Crystal & Space group & System & Method & Result \\
\hline
Ru2HgSi & P4/mmm & +2.4% uniaxial strain along [110] & PET-MAD-S 1.6 (machine-learned potential) & energy relative to the unstrained cell 5.105 meV/atom; uniaxial stress, positive in tension 4.558 GPa \\
cubic AgI & Fm$\bar{3}$m & +1.6% biaxial strain in the (001) plane & PET-OMAD-S+D3(BJ) (machine-learned potential) & energy relative to the unstrained cell 3.867 meV/atom; mean in-plane stress, positive in tension 1.454 GPa \\